Calculations on δ-TiN (+2% biaxial strain in the (110) plane) with PET-OMAD-S (machine-learned potential) (remark: without LO-TO splitting) yield a top optical phonon of 524 cm⁻¹.
Calculations on orthorhombic ordered CsPbCl$_{1.5}$I$_{1.5}$ (Pmm2) (at 0.5 GPa) with PBE yield a mean electron mass of 0.26 electron masses.
Calculations on cubic LiAlCo$_4$Se$_8$ (F$\bar{4}$3m) with PBEsol (remark: without LO-TO splitting) yield a top optical phonon of 364 cm⁻¹.
With PBE, we obtain for orthorhombic Mg$_2$SnO$_4$ (Pbam) (remark: without LO-TO splitting) a top optical phonon of 661 cm⁻¹.
With PET-OMat-S (machine-learned potential), we obtain for Ga8P5As3 (Pm) a volume of 21.9 Å³ per atom.
Calculations on triclinic LaMnFeIr$_2$As$_{12}$ (P$\bar{1}$) with PBE yield a lattice constant a of 7.360 Å, a lattice constant b of 7.361 Å, a lattice constant c of 7.366 Å, a density of 8.270 g/cm³ and a mean distance to the nearest neighbour of 2.435 Å.
With PBEsol, we obtain for monoclinic ordered Zr$_{0.25}$Ti$_{0.75}$O$_2$ (P2/m) (+3% biaxial strain in the (100) plane) a calculated smallest direct gap of 1.878 eV.
Calculations on cubic ordered Mo$_3$Al$_{0.5}$In$_{0.5}$ (Pm$\bar{3}$) with SevenNet-l3i5 (machine-learned potential) yield a shear modulus (Hill average) of 70.19 GPa, a Young's modulus (Hill average) of 192.8 GPa, an elastic constant C11 of 396.9 GPa, an elastic constant C12 of 181.1 GPa, an elastic constant C44 of 52.27 GPa and a Poisson's ratio (Hill average) of 0.373.
Calculations on trigonal ordered In$_{0.75}$Ga$_{0.25}$Se$_{0.625}$S$_{0.375}$ (P3m1) (-1.5% uniaxial strain along [1-100]) with HSE06@PBE yield a calculated band gap of 1.20 eV.
With PBE, we obtain for trigonal InBN$_2$ (P3m1) a mean electron mass of 0.18 electron masses.
Calculations on CdHgSTe (P3m1) (-0.8% biaxial strain in the (0001) plane) with PBEsol yield a calculated band gap of 0.00 eV.
Calculations on hexagonal WReTe$_4$ (P$\bar{6}$m2) with vdW-DF-cx yield a density of states within about 0.2 eV of the Fermi level of 0.616 states/eV per atom.
Calculations on tetragonal CePtGa$_3$ (I$\bar{4}$m2) with PW91 yield a net moment of 0.10 μB per atom.
Calculations on monoclinic ScAl$_3$O$_6$ (Cm) with CHGNet 0.3.0+D3(BJ) (machine-learned potential) yield a volume of 9.7 Å³ per atom.
Calculations on PbH2 (Pnma) with GLLB-SC yield a calculated band gap of 1.93 eV.
With PBEsol, we obtain for tetragonal Ba$_2$ScNbO$_6$ (P4/mmm) (+2% uniaxial strain along [110]) (remark: doubtful) a mean electron mass of 0.44 electron masses.